DFT results

We ran r²SCAN on a Zn atom (bonded to 4 O; 3.15 Å from the defect) at an O vacancy (charge 0; the missing O was bonded to 2 In, 1 Ga and 1 Zn; nearest metals In at 1.8 Å, Zn at 1.9 Å, Ga at 2.2 Å, In at 2.7 Å and Zn at 3.2 Å) in amorphous InGaZnO4 (remark: not checked against measurements; a learned potential made the glass; with the core hole its sign may differ) and found that its initial-state Zn 1s core-level shift (CLS) from the mean Zn binding energy in the defect-free film is 0.06 eV and its initial-state zinc 1s core-electron binding energy minus that of the same atom without the defect is 0.14 eV.